MACE-MPA-0 (machine-learned potential) predicts that zinc-blende TiC (space group F-43m) has an E − E$_{rocksalt}$ of 670.7 meV per atom.
r2SCAN+rVV10 predicts that δ′-NbN (remark: doubtful: it includes the strain energy of another functional's geometry) has an E − E$_{rocksalt}$ of -207.2 meV per atom.
rSCAN predicts that wurtzite MgSe (space group P63mc) has an E − E$_{rocksalt}$ of -19.85 meV per atom.
SCAN predicts that GeSe (space group Ibam, no. 72) (remark: doubtful: it includes the strain energy of another functional's geometry) has an E − E$_{rocksalt}$ of 88.48 meV per atom.
r2SCAN predicts that YN (space group P-6m2, no. 187) (remark: doubtful: it includes the strain energy of another functional's geometry) has an E − E$_{rocksalt}$ of 488.6 meV per atom.
PBEsol gives CsCl-type AgBr (space group Pm-3m) an E − E$_{rocksalt}$ of 180.7 meV per atom.
WC gives PbTe (space group Cmcm, no. 63) an E − E$_{rocksalt}$ of 43.28 meV per atom.
LDA predicts that orthorhombic GeS (space group Pnma, no. 62) has an E − E$_{rocksalt}$ of -14.61 meV per atom.
SevenNet-l3i5 (machine-learned potential) gives ScN (space group P-6m2, no. 187) an E − E$_{rocksalt}$ of 483.6 meV per atom.
r2SCAN predicts that LiCl (space group P63mc) has an E − E$_{rocksalt}$ of 0.74 meV per atom.
rev-vdW-DF2 predicts that zincblende PbSe has an E − E$_{rocksalt}$ of 266.9 meV per atom.
r2SCAN gives wurtzite InSb (space group P6$_3$mc, no. 186) (started as wurtzite) an E − E$_{rocksalt}$ of -187.1 meV per atom.
r2SCAN gives LuSe (space group P6$_3$mc, no. 186) (remark: doubtful: it includes the strain energy of another functional's geometry) an E − E$_{rocksalt}$ of 457.4 meV per atom.
revPBE predicts that LuS (space group P6$_3$mc, no. 186) (remark: doubtful: it includes the strain energy of another functional's geometry) has an E − E$_{rocksalt}$ of 415.7 meV per atom.
PET-MAD-S 1.6 (machine-learned potential) predicts that HfN (space group P63/mmc) has an E − E$_{rocksalt}$ of 2.87 meV per atom.
r2SCAN+D3(BJ) predicts that CsBr (space group F-43m, no. 216) has an E − E$_{rocksalt}$ of 154.4 meV per atom.